H diffusion along the Σ5 (310)[001] symmetric tilt grain boundary in fcc Ir; DFT-r2SCAN (remark: this method missed its lab check); E(substitutional H) − E(most stable H state there): 1.04 eV; energy of the H interstitial relative to the lowest-energy H configuration there: 0.00 eV